MoSeTe, sheet, isotropic in-plane strain of +2.4%
functional: DFT (LDA)
ionization potential (IP): 5.42 eV

WS₂, sheet
functional: DFT (LDA)
ionization potential (IP): 5.95 eV

Sb₂Te₃, sheet
functional: BLYP
ionization potential (IP): 5.00 eV

MoTe₂, sheet, isotropic in-plane strain of +1%
functional: DFT (LDA)
ionization potential (IP): 5.15 eV

InSe, sheet, uniaxially strained in-plane by +2.4%, normal to a shortest lattice vector
functional: DFT-PBEsol
ionization potential (IP): 5.92 eV

GeSb₂Te₄, sheet
functional: rev-vdW-DF2
remark: doubtful
ionization potential (IP): 5.31 eV

SnBiSbTe₄, sheet, uniaxially strained in-plane by +1%, normal to a shortest lattice vector
functional: HSE06@PBE
ionization potential (IP): 5.24 eV

LiNbCl₆, sheet
functional: HSE06@PBE
ionization potential (IP): 8.44 eV

InS, sheet
functional: DFT-PBEsol
ionization potential (IP): 6.39 eV

TiSnS₄, sheet, isotropic in-plane strain of +2.4%
functional: DFT-r2SCAN
ionization potential (IP): 6.93 eV

NiPtO₄, sheet, isotropic in-plane strain of +2%
functional: DFT-PBEsol
ionization potential (IP): 7.27 eV

GeBi₂Te₄, sheet, uniaxially strained in-plane by -1.6%, normal to a shortest lattice vector
functional: DFT-PBE
ionization potential (IP): 5.14 eV

HfSnS₄, sheet
functional: MS2
ionization potential (IP): 6.93 eV

MoS₂, sheet, uniaxial strain εxx = +2%, x ∥ shortest lattice vector
functional: PBE+SOC
ionization potential (IP): 5.89 eV

InScSTe₂, sheet, isotropic in-plane strain of +2%
functional: DFT (LDA)
remark: doubtful
ionization potential (IP): 5.32 eV

SnGeSSe, sheet
functional: DFT (LDA)
remark: doubtful
ionization potential (IP): 4.84 eV

Hf₂SSe₃, sheet
functional: DFT-PBE
ionization potential (IP): 5.68 eV

HfZrS₃Se, sheet
functional: rev-vdW-DF2
ionization potential (IP): 6.07 eV

Zr2TiS3Se3, sheet
functional: DFT-PBE
ionization potential (IP): 5.67 eV

WMoTe₄, sheet, uniaxial strain εxx = +2%, x ∥ shortest lattice vector
functional: DFT-r2SCAN
ionization potential (IP): 4.85 eV

SnCdSe₂, sheet
functional: SCAN
remark: doubtful
ionization potential (IP): 5.65 eV

InGaSSe, sheet
functional: revPBE
remark: doubtful
ionization potential (IP): 5.67 eV

SnSb₂Te₄, sheet, isotropic in-plane strain of +1.2%
functional: DFT-r2SCAN
ionization potential (IP): 5.16 eV

BSb, sheet
functional: DFT-PBE
ionization potential (IP): 4.51 eV

MoSe₂, sheet
functional: DFT-PBEsol
ionization potential (IP): 5.36 eV

Bi2S3, sheet
functional: LAK
ionization potential (IP): 6.84 eV

GeSe₂, sheet, isotropic in-plane strain of +1.6%
functional: DFT-HSE06
ionization potential (IP): 6.31 eV

YCl₃, sheet
functional: DFT-PBE
ionization potential (IP): 8.39 eV

SnSiSSe3, sheet
functional: DFT-r2SCAN
remark: doubtful
ionization potential (IP): 5.86 eV

Ge4SSeTe2, sheet, +1% biaxial strain in its plane
functional: DFT (LDA)
ionization potential (IP): 4.45 eV

BiSbSe₃, sheet
functional: r2SCAN+D3(BJ)
remark: doubtful
ionization potential (IP): 5.81 eV

GaAlTe2, sheet, -0.8% biaxial strain in its plane
functional: DFT-PBEsol
remark: doubtful
ionization potential (IP): 5.44 eV